DFT results

## ZnGaAlO₄ in Imma, V_O center, most favourable growth environment for this defect, position 8i, (x, y, z) = (0.23, 0.25, 0.02)
r2SCAN with HSE06 band edges results
remark: further charges may be stable
defect formation energy at the valence band maximum (q = +2): -3.82 eV
defect formation energy at the valence band maximum (q = +1): -0.93 eV
defect formation energy at the valence band maximum (q = 0): 2.00 eV